DFT results

We ran DFT (PBEsol) on a neutral Lu vacancy in fluorite-type lutetium dihydride (24-atom cell) and found that its density of states within about 0.4 eV of the Fermi level is 0.196 states/eV per atom.
We ran DFT (PBE) on Ni substituting for Co (site 2 of 2) in TaWCo6 (P-6m2) (16.7% Ni) and found that its density of states within about 0.4 eV of the Fermi level is 0.835 states/eV per atom, its spin polarisation near the Fermi level is -17.03 % and its largest spin moment on one atom is 0.444 μB.
We ran DFT (PBE) on AgCuIn4 (I422) and found that its density of states within about 0.4 eV of the Fermi level is 0.399 states/eV per atom.
We ran DFT-LDA on a Pd-for-Au substitution (site 2 of 3) in Au-Cu-Sn compound Au5CuSn6 (P-3m1) (20% Pd) and found that its density of states within about 0.4 eV of the Fermi level is 0.387 states/eV per atom.
When HfTi3Si2Ge2 (Fmmm) is calculated with DFT (PBE), the density of states within about 0.4 eV of the Fermi level is 0.633 states/eV per atom and the energy of mixing from Ti2SiGe and Hf2SiGe in the Pmmm structure is 16.97 meV/atom.
We ran DFT (PBE) on a Ge-for-As substitution in TlBPAs (R3m) (25% Ge) and found that its density of states within about 0.4 eV of the Fermi level is 0.174 states/eV per atom.
We ran DFT (r2SCAN) on Bi substituting for Sb (4-fold site) in LaAgSb2 (P4/nmm) (6.25% Bi) and found that its density of states within about 0.4 eV of the Fermi level is 0.264 states/eV per atom.
When the hafnium titanium chromium nitride Hf3Ti3Cr2N8 (Immm) is calculated with DFT (r2SCAN), the density of states within about 0.4 eV of the Fermi level is 0.368 states/eV per atom, the spin polarisation near the Fermi level is 8.51 %, the largest spin moment on one atom is 2.880 μB and the energy of mixing from Ti3CrN4 and Hf3CrN4 in the P4/mmm structure is 12.24 meV/atom.
We ran DFT (PBE) on GaAl3N2As2 (R3m) and found that its density of states within about 0.4 eV of the Fermi level is 0.165 states/eV per atom.
We ran revPBE on Nb2SiN (P4/mmm) and found that its density of states within about 0.4 eV of the Fermi level is 0.610 states/eV per atom.
We ran DFT (r2SCAN) on ordered Ta0.5Nb0.5Co3 (Fm-3m) and found that its density of states within about 0.4 eV of the Fermi level is 0.835 states/eV per atom.
We ran DFT (PBEsol) on a Sr-for-La substitution in cerium lanthanum iron silicide CeLaFe2Si2 (P4mm) (1 in 4) and found that its density of states within about 0.4 eV of the Fermi level is 1.375 states/eV per atom.
When Ni3PdGeSi3 (Pm) is calculated with DFT (PBEsol), the density of states within about 0.4 eV of the Fermi level is 0.293 states/eV per atom and the energy of mixing from Ni4GeSi3 and Pd4GeSi3 in the Pm structure is 19.43 meV/atom.
We ran DFT (PBE) on an In-for-Au substitution in Au-Cu-Sn compound Au2CuSn3 (R-3c) (12.5% In) and found that its density of states within about 0.4 eV of the Fermi level is 0.358 states/eV per atom.
We ran DFT-LDA on a Sb-for-Nb substitution in tungsten niobium oxide WNbO4 (P-6m2) (1 in 4) and found that its density of states within about 0.4 eV of the Fermi level is 0.266 states/eV per atom.
When a neutral N interstitial defect in Pt-Sn compound Pt2Sn3 (P6_3/mmc) (30-atom cell) is calculated with DFT (r2SCAN), the density of states within about 0.4 eV of the Fermi level is 0.292 states/eV per atom.
We ran DFT (PBEsol) on Ni substituting for Cu in SrCuP (P63/mmc) (12.5% Ni) and found that its density of states within about 0.4 eV of the Fermi level is 0.208 states/eV per atom.
When a Fe-for-Li substitution in lithium titanium oxide LiTi2O4 (I4_1/amd) (1 in 4) is calculated with MS2, the density of states within about 0.4 eV of the Fermi level is 0.402 states/eV per atom, the spin polarisation near the Fermi level is 15.45 %, the net spin moment of the cell is 6.541 μB and the largest spin moment on one atom is 3.152 μB.
When the Ti-Mo compound TiMo5 (P4/mmm) is calculated with PW91, the density of states within about 0.4 eV of the Fermi level is 0.647 states/eV per atom.
We ran DFT (PBE) on tetragonal tungsten disilicide (I4/mmm) and found that its density of states within about 0.4 eV of the Fermi level is 0.126 states/eV per atom.
We ran optB88-vdW on a neutral Si-on-Mo antisite in WMoSi4 (P4/mmm) (24-atom cell) and found that its density of states within about 0.4 eV of the Fermi level is 0.290 states/eV per atom.
When a Ni-for-Co substitution in C15 TiCo2 (1 in 16) is calculated with DFT (r2SCAN), the density of states within about 0.4 eV of the Fermi level is 1.314 states/eV per atom.
We ran DFT (r2SCAN) on a neutral Ge vacancy (next to 3 Ge and 1 Si) in Ge5SiC2 (P3m1) (32-atom cell) and found that its density of states within about 0.4 eV of the Fermi level is 0.140 states/eV per atom.
When the titanium molybdenum telluride TiMoTe4 (P-6m2) (under +1.5% of biaxial strain in the (0001) plane) is calculated with LDA (VWN), the density of states within about 0.4 eV of the Fermi level is 0.421 states/eV per atom.